Calculations on C substituting for Si at the (101) twin boundary in MnP-type NiSi (1.98 solute atoms per nm²) with r2SCAN + Landauer transport (remark: this method missed its lab check on pure metals' clean boundaries; a lower structure may exist; may not be converged) yield a ΔRA relative to the clean boundary of 0.72 fΩ m², an ASR (area-specific resistance) of 2.40 fΩ m², a R̄ of 60.0 % and a Landauer conductance per unit area of 0.2500 ×10¹⁵ S/m².
With HSE06 on r2SCAN geometries, we obtain for Bi on N's site at the inversion domain boundary of the type IDB* on (10-10) in GaN (space group P63mc) (charge 0) (remark: not checked against measurements) a segregation energy at the site closest to the fault plane (negative = bound) of 0.187 eV and a segregation energy at the lowest-energy site near the fault (negative = bound) of -0.051 eV.